Calculated properties

Formula	Case	Theory	Remark	0 K thermochemical limit for the reaction [eV]
the gas-phase dissociative electron attachment e⁻ + ZrMeF3 → ZrMeF2⁻ + F	-	r2SCAN-D4//ωB97X-D3(BJ)	not checked against measurements	6.20
the gas-phase dissociative electron attachment e⁻ + Ta(NtBu)(NMe2)3 → Ta(NMe2)3 + NtBu⁻	-	B2GP-PLYP-D3(BJ)//ωB97X-D3(BJ)	not checked against measurements	6.18
loss of F⁻ from Si(SiH₃)F on gas-phase electron attachment to leave neutral Si(SiH₃)	-	B2GP-PLYP-D3(BJ)//ωB97X-D3(BJ)	not checked against measurements	2.56
gas-phase electron-impact dissociative ionization e + TeH(SH) → Te(SH)⁺ + H + 2e	-	PBE0-D3(BJ)//ωB97X-D3(BJ)	not checked against measurements; a ground state's spin is unsure	10.99
gas-phase electron-impact dissociative ionization Te(NH₂)₂ + e⁻ → NH₂⁺ + Te(NH₂) + 2e⁻	-	ωB97M-V//ωB97X-D3(BJ)	not checked against measurements	13.39
gas-phase ion-pair formation e⁻ + GeH2(OMe)2 → GeH(OMe)2⁺ + H⁻ + e⁻	-	r2SCAN-D4//ωB97X-D3(BJ)	not checked against measurements	9.79
the gas-phase dissociative ionization e⁻ + SMe → H2CS⁺ + H + 2 e⁻	parent molecule: methanethiyl radical	PBE0-D3(BJ)//ωB97X-D3(BJ)	not checked against measurements	11.52
gas-phase dissociative ionization e⁻ + MoCp2(OH)2 → MoCp(OH)2 + Cp⁺ + 2 e⁻	-	r2SCAN-D4//ωB97X-D3(BJ)	not checked against measurements; a ground state's spin is unsure	10.60